Compound  Symmetry  Case  Method  Mean outward shift of the defect site's first shell of neighbours [Å]  Largest shift of a host atom [Å]
ZrMo3S5Te3  P3m1  neutral Te-on-S antisite (site 2 of 5), 36-atom cell  r2SCAN+D3(BJ)  0.126  0.146
Co3CuAl4  P4/mmm  neutral Al vacancy (13-fold site), 32-atom cell  r2SCAN  -0.062  0.165
Mo2N (dimolybdenum nitride)  Pmmn, No. 59  neutral N monovacancy (V_N), cell size N_atoms = 24  r2SCAN  -0.089  0.153
anti-PbCl2-type cesium sulfide  -  neutral Cs monovacancy (V_Cs) (4-fold site), cell size N_atoms = 48  r2SCAN  0.161  0.357
CuInW2O8  P2  neutral O vacancy (site 2 of 4), 24-atom cell  HSE06  0.059  0.336
AgLa6Mg5  Cmmm, No. 65  neutral La monovacancy (V_La) (14-fold site), cell size N_atoms = 36  r2SCAN  -0.034  1.008
ZnCd4S4Te  Imm2, No. 44  neutral S monovacancy (V_S) (site 3 of 4), cell size N_atoms = 30  r2SCAN  -0.210  0.708
Pt2YMg  Fm-3m, No. 225  neutral Pt monovacancy (V_Pt), cell size N_atoms = 32  r2SCAN  -0.004  0.089
AlInAsSb  P3m1, No. 156  neutral In on the As site (In_As) (next to 1 Al and 3 In), cell size N_atoms = 32  r2SCAN  0.107  0.208
Bi6AuPd  R-3, No. 148  neutral Au on the Pd site (Au_Pd), cell size N_atoms = 32  r2SCAN  0.099  0.104
Ga2In2P3As  Amm2, No. 38  neutral Ga monovacancy (V_Ga) (next to 4 P), cell size N_atoms = 32  r2SCAN  -0.021  0.113
Al4GaP4As  Cm, No. 8  neutral Al on the P site (Al_P) (site 2 of 4), cell size N_atoms = 30  r2SCAN  0.167  0.190